Calculated properties

According to DFT-PBEsol, tetragonal Sr₂ZrRuO₆ (P4/mmm) has a total magnetic moment per atom of 0.19 μ_B/atom.

At the DFT-PBE level, tetragonal FePt₂Ni (P4/mmm) (applied [100]–[001] shear of +1.5%) shows a total magnetic moment per atom of 1.19 μ_B/atom.

According to PW91, rhombohedral MoMn (R3̄m) (remark: not the ground state) has a total magnetic moment per atom of 0.77 μ_B/atom.

According to DFT-r2SCAN, tetragonal Rb₅Ni₂FeO₆ (I4̄2d) has a total magnetic moment per atom of 0.07 μ_B/atom.